formula & functional & remark & n-type barrier height [eV] \\
\hline
Eu on AlAs(001) & r2SCAN with HSE06 band edges & this method failed a lab check: a barrier's change between two contacts on one III–V crystal; this method failed a lab check: a barrier's change between two nitrides or other such compounds on Si or Ge & 0.37 \\